DFT results

Q: What does HSE give for Ca2Ga2O5 in Pbca?
A: The calculated smallest direct gap is 4.91 eV, the bandgap calculated with spin–orbit coupling (SOC) is 4.91 eV, the crystal density is 4.32 g/cm3 and the energy above the lowest-energy combination of other phases is 13 meV atom⁻¹.

Task: estimate the Meep, on r2SCAN+rVV10 result for TaIr5 in Cmmm.
Answer: dense-line contrast of the mask 92.1 % and mask-induced best-focus difference between two pitches 12.1 nm

Task: estimate the r²SCAN result for monoclinic Ag5Al6 in C2/m, No. 12.
Answer: mean atomic volume 16 Å3/atom

Q: What does r²SCAN give for orthorhombic Er5Ni3Al3Ge4 in Pmmn, No. 59?
A: The average interband ε2 from 800 to 2500 nm is 27.8, the average C_abs/V of a small sphere in water (λ = 700–1350 nm) is 4.3 μm² per μm³ and the average C_abs/V of a small sphere in water (λ = 400–700 nm) is 12.8 μm² per μm³.

Q: What does r2SCAN, for the best-conducting or the mean polarisation give for trigonal CdSbP in P3m1, No. 156?
A: The energy ħω_pl of the lowest plasma resonance (highest-conductivity or mean polarisation) is 13.85 eV.

Task: estimate the r²SCAN result for K2Ti2O5 in C2/m.
Answer: shear modulus G 33 GPa and tensile modulus 86 GPa

Task: estimate the HSEsol, of the electrons alone, at long wavelengths result for tetragonal Ga2GeSe in I-42d, No. 122.
Answer: n_max − n_min 0.075 and refraction index 3.382

Task: estimate the r²SCAN result for Al4C2SeS in I-4.
Answer: lattice thermal conductivity κa at room temperature from r2SCAN BTE calculations 32.62 W m⁻¹ K⁻¹, lattice contribution to the thermal conductivity along b at room temperature (Boltzmann transport, r2SCAN meta-GGA) 32.62 W m⁻¹ K⁻¹, c-axis lattice thermal conductivity at room temperature from the Boltzmann transport equation with r2SCAN 34.97 W m⁻¹ K⁻¹, r2SCAN BTE mean free path Λ50 at 50% thermal conductivity accumulation at room temperature 160.5 nm, isotopically pure average lattice thermal conductivity at room temperature (r2SCAN, BTE) 35.90 W m⁻¹ K⁻¹ and four-phonon scattering rate of heat-carrying phonons normalized to their total rate at room temperature (Boltzmann equation, r2SCAN functional) 3.6 %

Task: estimate the r²SCAN result for tetragonal MnPt12In3 in P4/mmm, No. 123 (remark: the magnetic order is undecided).
Answer: highest magnetic moment on any atom 4.07 μ_B, saturation magnetization 0.21 T, spin polarization ratio at the Fermi energy (absolute value) 12 % and energy advantage of parallel spin alignment over the best alternative arrangement 0.0 meV per magnetic atom

Task: estimate the HSE result for tetragonal LiCuO in I4/mmm, No. 139.
Answer: magnetic moment 0.0 μB/atom

Task: estimate the r²SCAN result for monoclinic YInS3 in P21/m, No. 11.
Answer: enthalpy of formation -1.5 eV per atom

Task: estimate the r2SCAN+rVV10 result for the (012) surface of SrZnO2 in Pnma.
Answer: surface energy γ 1.3 J/m²